TlCuHfSe3 (space group Cmcm); r2SCAN+rVV10; formation energy per atom -0.99 eV per atom
Cu8Ga7VO16 (space group C2/m); r2SCANh; calculated band-gap energy 2.02 eV
Ag24Sb7AsS32 (space group Cm); r2SCANh; atomic volume 24.0 Å3/atom
LaGe (lanthanum monogermanide) (space group Cmcm); r2SCAN+rVV10; compression modulus 67 GPa